1. MgBi2O6 in P42/mnm, +3% uniaxial strain along [001], other dimensions held: N12 energy relative to the unstrained cell 8.746 meV/atom, uniaxial stress, positive in tension 7.646 GPa
2. Al₂GeSe in I-42d, no. 122, under biaxial strain of +1% in the (001) plane: DFT-LDA energy relative to the unstrained cell 1.274 meV/atom, mean in-plane stress, positive in tension 0.903 GPa
3. Ba₂ZnH₆ in P-3m1, no. 164, +2.4% equibiaxial strain in (0001), other strain components zero: r2SCAN+D4 energy relative to the unstrained cell 5.666 meV/atom, mean in-plane stress, positive in tension 2.739 GPa
4. Cu₂InGaSe₄ in I-4, no. 82, uniaxially strained by +1% along [110]: SevenNet-0 (machine-learned potential) energy relative to the unstrained cell 0.339 meV/atom, uniaxial stress, positive in tension 0.457 GPa
5. Ba₂YZrO₆ in C2/m, no. 12, under biaxial strain of -1.2% in the (001) plane: MACE-MPA-0 (machine-learned potential) energy relative to the unstrained cell 2.337 meV/atom, mean in-plane stress, positive in tension -1.918 GPa
6. 1T-HfSe2 in P-3m1, -2% uniaxial strain along [0001]: r2SCAN+D3(BJ) energy relative to the unstrained cell 1.386 meV/atom, uniaxial stress, positive in tension -0.848 GPa
7. NbIr in P4/mmm, +0.8% biaxial strain in the (110) plane: PET-OMAD-S (machine-learned potential) energy relative to the unstrained cell 1.761 meV/atom, mean in-plane stress, positive in tension 2.135 GPa
8. SnPbGe2 in Pmc21, +1.6% biaxial strain in the (001) plane, other dimensions held: PET-OMAD-S (machine-learned potential) energy relative to the unstrained cell 5.049 meV/atom, mean in-plane stress, positive in tension 1.635 GPa
9. CsBeBrCl₂ in Cc, no. 9, uniaxially strained by +1.2% along [100]: r²SCAN energy relative to the unstrained cell 0.251 meV/atom, uniaxial stress, positive in tension 0.205 GPa
10. rock salt GaN, uniaxially strained by -2% along [001]: GGA-PBEsol energy relative to the unstrained cell 3.359 meV/atom, uniaxial stress, positive in tension -5.502 GPa
11. Zn₃TeS₂ in I2₁2₁2₁, no. 24, under biaxial strain of +3% in the (001) plane: Stillinger-Weber (force field) energy relative to the unstrained cell 10.25 meV/atom, mean in-plane stress, positive in tension 2.159 GPa
12. ilmenite-type MgGeO₃, uniaxially strained by -3% along [0001]: CHGNet 0.3.0+D3(BJ) (machine-learned potential) energy relative to the unstrained cell 4.730 meV/atom, uniaxial stress, positive in tension -5.299 GPa
13. KNa₂Sb in Fm-3m, no. 225, under biaxial strain of +0.8% in the (001) plane: GGA-PBEsol energy relative to the unstrained cell 0.256 meV/atom, mean in-plane stress, positive in tension 0.273 GPa
14. mohite (Cu₂SnS₃), uniaxially strained by -1% along [001]: r²SCAN energy relative to the unstrained cell 0.509 meV/atom, uniaxial stress, positive in tension -0.806 GPa
15. HfTi2SiC4 in P3m1, +0.8% biaxial strain in the (0001) plane: DFT-LDA energy relative to the unstrained cell 1.019 meV/atom, mean in-plane stress, positive in tension 1.808 GPa
16. K3InI4 in I4/mmm, +3% uniaxial strain along [100]: r²SCAN energy relative to the unstrained cell 3.389 meV/atom, uniaxial stress, positive in tension 0.765 GPa
17. Mg₂ScPd₂ in C2/m, no. 12, uniaxial strain ∥ [001]: +1.6%, transverse dimensions constant: HSE energy relative to the unstrained cell 1.842 meV/atom, uniaxial stress, positive in tension 1.722 GPa
18. VSi₂ in Fddd, no. 70, under biaxial strain of -1.5% in the (100) plane: SevenNet-l3i5 (machine-learned potential) energy relative to the unstrained cell 5.401 meV/atom, mean in-plane stress, positive in tension -4.564 GPa
19. alpha-CdP₂, uniaxially strained by -1.5% along [010]: r2SCAN+D3(BJ) energy relative to the unstrained cell 0.973 meV/atom, uniaxial stress, positive in tension -0.890 GPa
20. WC-type ZrS in P-6m2, +2% biaxial strain in the (10-10) plane, other dimensions held: PET-OMAD-S (machine-learned potential) energy relative to the unstrained cell 14.47 meV/atom, mean in-plane stress, positive in tension 6.455 GPa
21. CdHg₅Te₆ in P3m1, no. 156, uniaxially strained by -1.6% along [0001]: HSE energy relative to the unstrained cell 1.483 meV/atom, uniaxial stress, positive in tension -0.864 GPa
22. HgSc₄As₄Se in R3m, no. 160, uniaxially strained by -1.5% along [11-20]: r²SCAN energy relative to the unstrained cell 0.635 meV/atom, uniaxial stress, positive in tension -0.484 GPa
23. pyrite-type SiN₂, uniaxially strained by -2% along [111]: r²SCAN energy relative to the unstrained cell 8.232 meV/atom, uniaxial stress, positive in tension -18.22 GPa
24. B2Al4AsSb5 in P3m1, +4.5% shear strain between [0001] and [1-100]: TPSS energy relative to the unstrained cell 4.859 meV/atom, shear stress 1.360 GPa
25. Li3SbS4 in P-43m, +0.5% biaxial strain in the (001) plane: SCAN+rVV10 energy relative to the unstrained cell 0.066 meV/atom, mean in-plane stress, positive in tension 0.253 GPa
26. zinc blende SiGe, +4.5% shear, axes [001] and [110]: vdW-DF3-opt2 energy relative to the unstrained cell 9.332 meV/atom, shear stress 3.093 GPa
27. YFI₂ in P6₃/mmc, no. 194, under biaxial strain of -1.5% in the (11-20) plane: vdW-DF energy relative to the unstrained cell 1.982 meV/atom, mean in-plane stress, positive in tension -0.735 GPa
28. Y₄Te₃S₄ in C2/m, no. 12, +2.4% shear, axes [100] and [010]: GGA-PBEsol energy relative to the unstrained cell 1.242 meV/atom, shear stress 0.621 GPa
29. BaCaS₂ in R-3m, no. 166, under biaxial strain of +1.6% in the (0001) plane: PET-MAD-S 1.6 (machine-learned potential) energy relative to the unstrained cell 4.110 meV/atom, mean in-plane stress, positive in tension 1.439 GPa
30. SnC in P4₂/mnm, no. 136, uniaxial strain ∥ [001]: +1%, transverse dimensions constant: r2SCAN+D3(BJ)-ATM energy relative to the unstrained cell 1.500 meV/atom, uniaxial stress, positive in tension 2.848 GPa
31. chalcopyrite ZnGeSb₂, under biaxial strain of -1.5% in the (001) plane: GGA-PBEsol energy relative to the unstrained cell 3.117 meV/atom, mean in-plane stress, positive in tension -1.229 GPa
32. In₄Al₂AsSb₅ in P3m1, no. 156, under biaxial strain of +1% in the (0001) plane: TM energy relative to the unstrained cell 2.065 meV/atom, mean in-plane stress, positive in tension 1.019 GPa